LAK on r2SCAN geometries predicts that an O atom (bonded to 2 In and 2 Ga at 1.86 to 2.39 Å) in amorphous InGaZnO4 of low density (5.53 g/cm³) (defect-free, quenched sample 6) (remark: such values missed their lab check; a learned potential made the glass) has a quadrupole coupling C_Q of ¹⁷O of -3.19 MHz.